First-principles data

- an isolated pair of neutral Mn and Ba atoms, lowest electronic state found, head-on collision, by centre-of-mass energy: scalar-relativistic ωB97M-V (remark: not checked against measurements) minimum internuclear distance at a collision energy of 3 eV 1.975 angstrom, minimum internuclear distance at a collision energy of 10 eV 1.641 angstrom, minimum internuclear distance at a collision energy of 30 eV 1.373 angstrom, minimum internuclear distance at a collision energy of 100 eV 1.095 angstrom, minimum internuclear distance at a collision energy of 300 eV 0.862 angstrom, minimum internuclear distance at a collision energy of 1000 eV 0.620 angstrom
- a-HfO2 with an OH site density of 6.7 sites/nm², reaction Hf(NMe2)4 → Hf(NMe2)3* + NMe2* (Hf(NMe2)4 = tetrakis(dimethylamido)hafnium), 1.19 nm² of surface per supercell: r2SCAN+rVV10 (remark: one patch of a glass that a learned potential made) TS imaginary frequency (lower bound) 74 cm⁻¹
- H-terminated Si(100)-(2×1) (one H per dimer atom), O atom (bonded to 2 Si of the surface) of reacted MoO2Cl2 (split into Cl2HMoO (with H from the slab, on Si) and O (on Si)), adsorbate coverage of 0.85 per nm²: HSE06 ΔSCF on r2SCAN+rVV10 geometries (remark: not checked against measurements; other products may be lower) O 1s binding energy minus that of O bonded to Mo in gaseous MoO2Cl2 -2.73 eV
- amorphous Si40O40N18C10H14 cell representing SiOCN with 11 at.% H, one Kr atom, lowest-energy site in one cell, centered 2.87 Å from the nearest atom of the pristine glass, shortest contact Kr–H 2.88 Å: r2SCAN on r2SCAN+rVV10 geometries (remark: not checked against measurements; the glass is a bond-switching model) incorporation energy E_inc (free-gas reference, negative means bound) -0.09 eV
- a-ZrO2-coated a-Al2O3, model's only Al atom bonded to six O in the amorphous Al2O3 in a stack: PBEsol on HSE06 geometries (remark: atoms' shifts narrowly missed their lab check; one small model of the interface; the frozen core made Al's shifts 12% off in test molecules) initial-state Al 2p core-level shift relative to the mean line inside amorphous Al2O3 -0.01 eV
- ion-pair process e⁻ + Ir(C2H4)(CO) → [Ir(C2H4)]⁻ + [CO]⁺ + e⁻ (gas phase): B2GP-PLYP-D3(BJ)//ωB97X-D3(BJ) (remark: not checked against measurements; a ground state's spin is unsure) thermochemical threshold Eth(0 K) 16.05 eV
- underdense amorphous InGaZnO4 of density 4.75 g/cm³, O atom (bonded to 1 Ga and 2 Zn; 2.69 Å from the defect) at an O vacancy holding one H (charge +1; as H on metal; the missing O was bonded to 2 In and 1 Ga; nearest metals Ga at 1.9 Å, In at 2.4 Å, In at 2.9 Å, Zn at 3.3 Å and Zn at 4.0 Å): HSE06 on r2SCAN geometries (remark: such values missed their lab check; a learned potential made the glass) oxygen-17 quadrupolar coupling C_Q -4.30 MHz
- ordered In0.125Al0.875N in Cm, Ga dopant on an In site, chemically ordered alloy: DD-RSH-CAM only thermodynamically stable charge state 0.00 e
- amorphous Ga2O3, Ga atom (bonded to 4 O at 1.85 to 1.88 Å), defect-free, quenched sample 2: r2SCAN with semicore states (remark: such values missed their lab check; a learned potential made the glass) quadrupole interaction constant C_Q of the ⁷¹Ga nucleus -12.1 MHz
- wz-GaN:Mg,Zr with 16.7% Mg and 16.7% Zr as percentages of all cation sites, (0001) film, equibiaxial strain +2%, one SQS realization (Ga32Mg8Zr8N48), single polarization domain: DFT-PBEsol (remark: the same calculation in r2SCAN+rVV10 missed its lab check) d33,f along the film normal 12.95 pm/V
- amorphous La2Si2O7 with one added Cu atom, charge state q = 0, arithmetic mean over cells: DFT-r2SCAN (remark: not checked against measurements; a learned potential made the glass; charge or spin leaves the guest in some cells) migration barrier over 10 Å from the lowest-energy site 1.70 eV
- W (110), bare, reaction [C2H3O2]* + Hf(OtBu)4 → OtBu* + [C2H3O2]Hf(OtBu)3* (Hf(OtBu)4 = tetrakis(tert-butoxo)hafnium) at a full inhibitor layer of acetic acid (bound by AcOH → C2H3O2* + ½ H2; 7.4 per nm²), less one molecule per cell,, at a gas pressure of 10 Pa, in a 1.48 nm² simulation cell: transition-state theory on r2SCAN+rVV10 (remark: not checked against measurements; from a constrained structure, not a true saddle; the final products' energy is unknown; with estimated vibrations) log₁₀ of the net reaction rate per surface site (s⁻¹) at 150 °C, side reactions ignored -76.7, log₁₀ of the net reaction rate per surface site (s⁻¹) at 250 °C, side reactions ignored -63.5, log₁₀ of the net reaction rate per surface site (s⁻¹) at 350 °C, side reactions ignored -54.4
- beta-trisilicon tetranitride, As dopant on a Si site, charge 0, spin 1/2, about Cs symmetry, nucleus: N with 2 Si at 1.75 Å and 1 As at 1.85 Å, 1.85 Å from the atom with the most spin: DFT-HSE06 (remark: this charge is never the stable one) PAW-sphere p spin population of the atom 0.014 electrons
- aqueous [Ta(C3H6NO3)(OH)4] complex, octahedral, singlet, ligand bound by 1 alcohol O and 1 carboxyl O, protonated at amine N; ligand, in any protonation state: L-serinate: ωB97M-V/SMD//B3LYP-D4 with no outer waters q_IAO(Ta) 1.97 e, intrinsic atomic orbital charge on the L-serinate ligand -0.24 e, average net charge per OH⁻ ligand from IAO population analysis -0.43 e, most positive H atomic charge (IAO) 0.412 e
- gas-phase dissociative electron attachment e⁻ + NEtMe → CH3CH2NCH2 + H⁻, parent molecule: ethylmethylaminyl radical: B2GP-PLYP-D3(BJ)//ωB97X-D3(BJ) (remark: not checked against measurements) thermochemical threshold Eth(0 K) 0.90 eV
- Si(001) surface with a 2×1 surface unit cell and H termination, reaction Si2H6(g) + H* → SiH3* + SiH4(g) (exchange with a surface group; the two bonds swap partners) at a surface Ge atom next to Ge, slab model with a 2.36 nm² lateral cell: HSE06-D3(BJ)//r2SCAN+rVV10 (remark: not checked against measurements) ΔE‡ (from the adsorbed state) 2.24 eV, apparent activation energy (TS relative to the separated reactants) 1.72 eV, energy barrier of the reverse surface reaction, from adsorbed products 2.53 eV, energetic span of the reaction path, desorption included (largest rise from any state to a later one) 2.24 eV